Simulation summary

compound  space group  case  theory  result
(110) LiBO2 surface  No. 122  thickness t = 4.5 Å  PET-OMAD-S+D3(BJ) (machine-learned potential)  surface energy 1.2 J/m²
PtNiS2  R3m  -  rev-vdW-DF2  mean density of states in a window of roughly ±0.4 eV centred on EF 0.564 states/eV per atom